First-principles data

| compound | case | method | zero-point vibrational contribution to the activation energy out of the adsorbed precursor state [eV] | ΔZPE of the transition state relative to the separated reactants [eV] | ZPE correction to the adsorption energy of the unreacted adsorbed state [eV] | ZPE contribution to the overall reaction energy, from the separated reactants to the product [eV] |
|---|---|---|---|---|---|---|
| α-cristobalite SiO2(101) terminated by 4.9 non-geminal single silanol groups per nm² | reaction O-Zr(MeCp)2(OMe)* + O3 → O-Zr(MeCp)(OMe)(MeCpO3)* (oxidant's insertion; following O-H* + Zr(MeCp)2Me(OMe) → O-Zr(MeCp)2(OMe)* + CH4; the grafted Zr is bonded to one O of the surface), A = 1.63 nm² per surface cell | r²SCAN+rVV10 | 0.00 | 0.05 | 0.08 | 0.12 |